* bare GaAs(111)B-(2×2), reaction H2S(g) → SH* + H* (dissociative adsorption) at two atoms of one trimer (bare As and bare As), 1.66 nm² cell: r²SCAN+rVV10 (remark: other bonds change too) r(S-As), bond formed, in the product geometry 2.31 angstrom, r(H-As), bond formed, in the product geometry 1.51 angstrom